When monoclinic HfMoO4(TeO3) (P2_1/m) is calculated with r2SCAN+D4, the net magnetization is 0.00 μB per atom.